An O atom (bonded to 4 Zn; 3.74 Å from the defect) at an O vacancy (charge +2; the missing O was bonded to 1 In and 3 Zn; nearest metals In at 2.0 Å, Zn at 2.0 Å, Zn at 2.3 Å, Zn at 3.1 Å and Zn at 3.2 Å) in low-density amorphous InGaZnO$_4$ (4.75 g/cm³) was studied in r²SCAN (remark: not checked against measurements; a learned potential made the glass; without the cell's charged background, about 0.2 eV higher per unit of positive charge; with the core hole its sign may differ), where its ΔE$_B$(O 1s, initial state) with respect to the pristine-film O average equals -0.07 eV and its initial-state oxygen 1s core-electron binding energy minus that of the same atom without the defect equals -0.09 eV.